Computed values

CCSD(T)//ωB97X-D3(BJ) gives gaseous Ge(OH)(OtBu) (name: (tert-butoxo)(hydroxo)germanium) (remark: not checked against measurements) a vertical ionisation energy (VIE) of 9.53 eV, an adiabatic ionization potential of 9.08 eV, an AEA of 0.13 eV and an anion vertical detachment energy of 0.59 eV.
PBE0-D3(BJ)//ωB97X-D3(BJ) predicts that gaseous ScCl3(thf) (name: trichloro(tetrahydrofuran)scandium) (remark: not checked against measurements) has a vertical ionisation energy (VIE) of 10.23 eV, an adiabatic ionization potential of 9.60 eV, an AEA of 0.50 eV and an anion vertical detachment energy of 1.29 eV.
PBE0-D3(BJ)//ωB97X-D3(BJ) gives gaseous GaMe3(thf) (name: trimethyl(tetrahydrofuran)gallium) (remark: not checked against measurements) a vertical ionisation energy (VIE) of 8.49 eV and an adiabatic ionization potential of 7.46 eV.
CCSD(T)//ωB97X-D3(BJ) predicts that gaseous ZnMe(OAc) (name: (acetato)(methyl)zinc) (remark: not checked against measurements) has a vertical ionisation energy (VIE) of 10.30 eV and an adiabatic ionization potential of 9.60 eV.
r2SCAN-D4//ωB97X-D3(BJ) predicts that gaseous MgCp(NHtBu) (name: (tert-butylamido)(cyclopentadienyl)magnesium) (remark: not checked against measurements) has a vertical ionisation energy (VIE) of 7.11 eV and an adiabatic ionization potential of 6.94 eV.
B2GP-PLYP-D3(BJ)//ωB97X-D3(BJ) gives gaseous V(OH)(OEt)3 (name: triethoxo(hydroxo)vanadium) (remark: not checked against measurements) a vertical ionisation energy (VIE) of 6.78 eV, an adiabatic ionization potential of 6.22 eV, a vertical electron affinity of 0.18 eV, an AEA of 1.15 eV and an anion vertical detachment energy of 1.78 eV.
r2SCAN-D4//ωB97X-D3(BJ) gives gaseous Zr(NHtBu)(OMe)3 (name: (tert-butylamido)trimethoxozirconium) (remark: not checked against measurements) a vertical ionisation energy (VIE) of 7.61 eV and an adiabatic ionization potential of 7.14 eV.
r2SCAN-D4//ωB97X-D3(BJ) predicts that gaseous SbH2(NHtBu) (name: (tert-butylamido)dihydridoantimony) (remark: not checked against measurements) has a vertical ionisation energy (VIE) of 8.24 eV.
r2SCAN-D4//ωB97X-D3(BJ) predicts that gaseous ScCl3(py) (name: trichloro(pyridine)scandium) (remark: not checked against measurements) has a vertical ionisation energy (VIE) of 9.74 eV, an adiabatic ionization potential of 9.51 eV, a vertical electron affinity of 1.20 eV, an AEA of 1.64 eV and an anion vertical detachment energy of 1.94 eV.
B2GP-PLYP-D3(BJ)//ωB97X-D3(BJ) gives gaseous RhCp(NCMe) (name: (acetonitrile)(cyclopentadienyl)rhodium) (remark: not checked against measurements) a vertical ionisation energy (VIE) of 7.57 eV, an adiabatic ionization potential with rearrangement of the cation of 6.19 eV, a vertical electron affinity of 0.65 eV and an anion vertical detachment energy of 1.31 eV.
B2GP-PLYP-D3(BJ)//ωB97X-D3(BJ) predicts that gaseous RhI(CO)3 (name: tricarbonyliodorhodium) (remark: not checked against measurements; this method's vertical and adiabatic electronic energies are in an impossible order, so at least one is poor) has a vertical ionisation energy (VIE) of 8.67 eV and an adiabatic ionization potential of 8.91 eV.
B2GP-PLYP-D3(BJ)//ωB97X-D3(BJ) gives gaseous Zr(OMe)4(OMe2) (name: (dimethyl ether)tetramethoxozirconium) (remark: not checked against measurements) a vertical ionisation energy (VIE) of 9.09 eV, an adiabatic ionization potential of 8.09 eV, an adiabatic electron affinity EA_ad (anion fragments into a weakly bound complex) of 1.00 eV and a vertical detachment energy of the anion (weakly bound fragments) of 2.70 eV.